crystal & system & method & remark & Ga 2p3/2 BE (vs. E_vac of the adsorbate-free surface, one-point calibration to experiment) [eV] \\
\hline
pristine GaN (101̄0) facet & surface Ga atom (bonded to 4 N, and to Ga of the adsorbate; 1.1 Å below the adsorbate-free surface's top heavy atom) beside reacted GaMe3 (split into CH3Ga (on Ga and N) and 2 × CH3 (on Ga)), at a coverage of 1.01/nm² & r²SCAN ΔSCF on r²SCAN+rVV10 geometries & its lab check passed, but had no case like this; its calibration, in a metal, may not carry over; other products may be lower & 1121.71 \\